Rb3ReO5 (space group P-421m); r2SCAN0; calculated band gap 5.05 eV
CaTiO₃ (space group R3̄); r2SCAN+U; net magnetic moment μ 0.00 μ_B/atom
NaCaTi₃NbV₂Co₆Sb₈ (space group Pm); r2SCAN; V/N 19.2 Å³/atom
MgGaAlO₄ (space group P4₁22); r2SCAN; crystallographic density Dx 4.55 g/cc; E_hull (compound itself excluded from the hull) -16 meV atom⁻¹; E_coh 5.63 eV/atom
KYF₄ (space group P4/mmm); r2SCAN; bulk modulus 71 GPa
HgGe2Si20P6H6 (space group R-3); r2SCAN; crystallographic density Dx 2.40 g/cc; E_hull (compound itself excluded from the hull) 45 meV atom⁻¹; E_coh 3.90 eV/atom
Ca₂Pd₄Sn₃ (space group Cmce); r2SCAN; mean imaginary relative permittivity ε″ due to interband transitions in the 800–2500 nm range 43.5; average 700–1350 nm optical absorption per particle volume for a small spherical nanoparticle in water 4.6 μm² per μm³; average 400–700 nm optical absorption per particle volume for a small spherical nanoparticle in water 29.6 μm² per μm³
ZnB₂O₄ (space group I4̄); r2SCAN; r2SCAN full-QHA average linear CTE at 300 K 4.0 10⁻⁶/K; r²SCAN fraction of the positive part of CTE(300 K) compensated by modes with γi < 0 2 %; ratio of lattice thermal conductivity to coefficient of linear thermal expansion at 300 K (r2SCAN) 7.17 MW/m